Simulation summary

HSE06 gives the Mg-vacancy pair (MgAl–VN) in wurtzite aluminum nitride (charge +1, spin 1/2, about Cs symmetry, nucleus: Al with 4 N at 1.84 to 1.90 Å, 3.16 Å from the atom with the most spin) (remark: the isotropic part lacks core polarization) a ²⁷Al isotropic hyperfine coupling constant of 6.05 MHz and a b(²⁷Al) = (A∥ − A_iso)/2 of 0.36 MHz. PBEsol on HSE06 geometries gives Ge on Al's site next to Y on Al's site in α-Al2O3 in R-3c (charge 0, spin 1/2, about C3 symmetry, nucleus: Al with 6 O at 1.83 to 2.00 Å, 3.6 Å from the atom with the most spin, mean of 3 alike) (remark: this charge is never the stable one; the isotropic part lacks core polarization) a ²⁷Al isotropic hyperfine coupling constant of 10.1 MHz and a b(²⁷Al) = (A∥ − A_iso)/2 of 0.73 MHz.